Computed values

With DFT (LDA), we obtain for FeCo₂Al₃ [I4/mmm, no. 139] (I4/mmm order with 56% unlike pairs) a calculated bandgap of 0.0 eV.

Calculations on Sc₆WO₁₂ [R3̄, no. 148] with GW (G0W0@HSE06) yield a calculated bandgap of 5.2 eV.

With DFT-PBEsol, we obtain for CuPtAl₁₂ [R3̄, no. 148] a calculated bandgap of 0.0 eV.

With DFT-HSE06, we obtain for SnGe₃Si₁₀ [R3m, no. 160] (+2% biaxial strain in the (0001) plane) a calculated bandgap of 0.3 eV.

Calculations on 4Hc-TaSe₂ with rev-vdW-DF2 yield a calculated bandgap of 0.0 eV. When TaSe2 (phase not stated) is measured, the band gap is 0 eV (a metal, no gap).

Calculations on Pd10Au2SeS [I4/mmm] (+2% uniaxial strain along [001]) with M06-SX yield a calculated bandgap of 0.0 eV.

With DFT-HSE06, we obtain for BeSiSb2 [Aem2] a calculated bandgap of 0.7 eV.

Calculations on LaScAl2O6 [P-3m1] with GW (G0W0@r2SCAN) yield a calculated bandgap of 5.4 eV.

With DFT-r2SCAN, we obtain for AlBiTe [Cmc21] a calculated bandgap of 0.0 eV.

Calculations on FeAu [R-3m] (spins alternating (11-20) planes) with DFT-PBEsol yield a calculated bandgap of 0.0 eV.

Calculations on Ge₆SSe₃Te₂ [P3m1, no. 156] (+3% biaxial strain in the (0001) plane) with GLLB-SC yield a calculated bandgap of 1.0 eV.

With TPSSh, we obtain for Al₂SSe₂ [Cc, no. 9] a calculated bandgap of 3.6 eV.

Calculations on ordered CdSn₂Se₂.₅Te₀.₅ [P3m1, no. 156] (on the lattice of Pb2Sn4Se5Te) with DFT-HSE06 yield a calculated bandgap of 0.7 eV.

Calculations on Cd₅PbS₃Se₃ [P3m1, no. 156] with DFT-r2SCAN yield a calculated bandgap of 1.3 eV.

Calculations on Pb₇Bi₂ [P3̄1m, no. 162] (-1.6% biaxial strain in the (0001) plane) with r2SCAN+SOC yield a calculated bandgap of 0.0 eV.

Calculations on U₂Hf [P6/mmm, no. 191] with HSE03 yield a calculated bandgap of 0.0 eV.

With DFT-HSE06, we obtain for Hf2V3Mo2 [R-3m] a calculated bandgap of 0.0 eV.

Calculations on LaInHgS₃ [Cmcm, no. 63] (-0.5% uniaxial strain along [100]) with DFT-HSE06 yield a calculated bandgap of 1.3 eV.

With r2SCAN+rVV10, we obtain for C₃H₂₀Cl₂N₂O₅Pt [P1̄, no. 2] (at 1 GPa) (remark: doubtful: the cell isn't fully relaxed) a calculated bandgap of 2.3 eV.

Calculations on C20H18 [C2] (at 3 GPa) with rVV10 yield a calculated bandgap of 2.6 eV.

Calculations on C₅H₁₀N₂Te₂ [C2/c, no. 15] with DFT (LDA) yield a calculated bandgap of 1.3 eV.

With DFT (LDA), we obtain for C3H5N5 [P21/c] (at 4 GPa) a calculated bandgap of 2.9 eV.

Calculations on Ca2ScAgS4 [P2/m] (+1.2% uniaxial strain along [100]) with WC yield a calculated bandgap of 0.5 eV.

With DFT-HSE06, we obtain for ordered BaSe₀.₈Te₀.₂ [I4/m, no. 87] (remark: doubtful: two programs disagree under PBEsol) a calculated bandgap of 2.7 eV.

Calculations on MnGeO₂ [Cmc2₁, no. 36] (-1% biaxial strain in the (010) plane) with SCAN+rVV10 yield a calculated bandgap of 1.3 eV.

With DFT-HSE06, we obtain for Hg3Sn2Se2Te3 [C2/m] a calculated bandgap of 0.0 eV.

Calculations on W2Mo2S5Te3 [P3m1] (-1.6% uniaxial strain along [11-20]) with r2SCAN+D3(BJ) yield a calculated bandgap of 0.2 eV.

Calculations on In2Ga4AlAs7 [R3m] with DFT-HSE06 yield a calculated bandgap of 0.9 eV.

With DFT-HSE06, we obtain for BaMgAg2V2O8 [P-3] (+1.6% uniaxial strain along [0001]) a calculated bandgap of 4.3 eV.

With DFT-HSE06, we obtain for ordered Si₀.₅Ge₀.₂₅Sn₀.₂₅ [P2/m, no. 10] (+1% biaxial strain in the (010) plane) (remark: doubtful: the step to a band edge, which was taken from another method's bands, may not hold here) a calculated bandgap of 0.0 eV.

Calculations on orthorhombic PbZrO₃ with DFT-r2SCAN yield a calculated bandgap of 3.3 eV.

With r2SCAN+D3(BJ), we obtain for MnO₄ [P2/m, no. 10] (spins ferromagnetic) a calculated bandgap of 0.0 eV.